- cubic perovskite CaHfO3 (Pm-3m), at 6 GPa: GW (G₀W₀@LDA) theoretical minimum vertical band gap 5.873 eV
- WMoS4, sheet, -1.5% biaxial strain in its plane: DFT (PBE) strain energy E_s 7.645 meV per atom, average in-plane stress (tensile positive) -2.702 N/m